Calculated properties

Formula	Space group	Case	Functional	Remark	Work function [eV]
Mg3RhCu2	P-3m1	(10-10) surface, 3.8 Å film	BEEF-vdW	-	3.66
Ti2Ge	I4/mmm	(001) surface, 21.4 Å film	GGA-PBEsol	-	3.68
orthorhombic Ti₂NbMo₃	Amm2, #38	(010) face, 6.5 Å slab	r²SCAN	-	4.47
IrSbAs	-	film, in (001) orientation,, ≈9-Å-thick layer with the outermost As substituted by Bi, indices in the ordered crystal's lattice basis	r²SCAN	-	4.50
tetragonal La₃Si₂C₂	I4/mmm, #139	(100) face, 3.8 Å slab	GGA-PBEsol	-	2.42
Cu4Zn5	I4/mmm	(100) surface, 7.9 Å film	SCAN+rVV10	-	4.19
tetragonal Hf₅TaFe₄	P4/mmm, #123	(101) face, 9.2 Å slab	SOGGA	-	3.92
cubic PdNiZnIn	F4̄3m, #216	(110) face, 10.9 Å slab	vdW-DF-cx	-	4.69
CaFe2SiP	-	(100) film, about 8 Å thick	r²SCAN	doubtful	3.85
orthorhombic WTiO₄	P2₁2₁2, #18	(100) face, 11.6 Å slab	r²SCAN	-	5.33
Nb₅Pd₄As₄	-	film, in (110) orientation,, thickness t ≈ 7 Å	optB88-vdW	-	4.42
Bi2AsS	R-3m	(11-20) surface, 6.0 Å film	HSE	-	4.49